Formula  Space group  System  Theory  Remark  Result
the gas-phase dissociative ionization e⁻ + ZrF → Zr⁺ + F + 2 e⁻  -  -  r2SCAN-D4//ωB97X-D3(BJ)  not checked against measurements; a ground state's spin is unsure; an atom's spin-orbit lowering may be too small  0 K thermochemical threshold energy 12.85 eV
rutile GeO2  P42/mnm  vacancy of O, charge 0  r²SCAN  the vacancy's electrons may be shared out unevenly  mean QTAIM charge q(O) of 2 atoms 3.2 Å from the centre of the defect -1.29 e; net Bader charge of one oxygen atom located 3.9 Å from the centre of the defect -1.31 e
Co  #194  brittle cleavage along a (0001) sheet of Te solutes occupying Co lattice sites, 4.78 Te per nm² or 1 per 4 primitive cells of the plane, neutral cell, cut between atomic planes 1.98 Å apart  PBEsol  -  rigid decohesion energy at an opening of 2.2 Å 3.495 J/m2; unrelaxed W$_{sep}$ at large separation 3.741 J/m2
LiTaO3  R3c  LiNbO3-type structure, in shear on (11-20) along [1-100], other stresses relaxed  r²SCAN  past the first instability in r2SCAN  strain energy at 17.5% shear strain 82.8 meV atom⁻¹; strain energy at 18.4% shear strain 89.4 meV atom⁻¹; strain energy at 19.2% shear strain 95.7 meV atom⁻¹; strain energy at 21% shear strain 103.9 meV atom⁻¹
the reaction C2H5* + O* → C2H4* + OH* on Rh(211)  -  -  rev-vdW-DF2  not checked against measurements  reaction energy for separately adsorbed reactants and products -0.54 eV
the gas-phase dissociative electron attachment e⁻ + WCl4(NH2) → WCl4 + NH2⁻  -  -  r2SCAN-D4//ωB97X-D3(BJ)  not checked against measurements  0 K thermochemical threshold energy 2.58 eV
the reaction TiCpCl3* + H* → TiCpCl2* + HCl* on Al-terminated Al3Ti(110)  -  -  optB88-vdW//rev-vdW-DF2  the same calculation in rev-vdW-DF2 missed its lab check; only an estimate, as no saddle converged  activation barrier from reactants adsorbed at infinite separation 0.92 eV
SiCl$_{3}$ adsorbate on CoSi$_{2}$(111), Si-terminated  -  -  rev-vdW-DF2  this method missed its lab check  formation energy E$_{f}$ with respect to gaseous HCl, SiH$_{4}$ and H$_{2}$ -3.48 eV